Task: estimate the r2SCAN meta-GGA result for N_O-H complex near the a-HfO$_2$/a-InGaZn$_4$O$_7$ interface (2.7 angstroms inside the InGaZn$_4$O$_7$ (amorphous) from interface 1) (remark: one site in one model; the glass itself may hold the carrier; the passivant doesn't stay bonded at the defect; includes a wider rearrangement of the stack; the same calculation in HSE06 missed its lab check).
Answer: defect level (+4/0) above E$_V$ of a-InGaZn$_4$O$_7$ 0.66 eV